V$_2$Nb$_2$S$_5$Se$_3$ (Pm, no. 6), FM
functional: r²SCAN+D3(BJ)
density of states within about 0.4 eV of the Fermi level: 0.447 states/eV per atom
spin polarisation near the Fermi level: 34.97 %
largest spin moment on one atom: 1.431 μB

NbW3S7Se (P3m1), at 4 GPa
functional: optB88-vdW
density of states within about 0.4 eV of the Fermi level: 0.219 states/eV per atom